Computed values

crystal  space group  functional  remark  calculated band gap [eV]  measured
tetragonal CaRh₂Zn₂B  P4/mmm  LDA  -  0.0  -
rhombohedral Sn₃ZnSSe₃  R3m  vdW-DF2  doubtful: it relaxed to a cell whose proportions differ from the given one's by over 8%  0.2  -
scheelite-type YVO4  I41/a  LDA  -  2.8  YVO4 (I41/amd): optical gap 4.0 eV (absorption edge, approximate)
monoclinic ordered Cs₀.₂Rb₀.₂Li₀.₆I  Cm  HSE  -  5.1  -